Simulation summary

Task: estimate the DFT-r2SCAN result for Mg2Ni4Si3 [Cmce, No. 64].
Answer: (ρλ)_max (worst transport axis) 17.3 ×10⁻¹⁶ Ω m²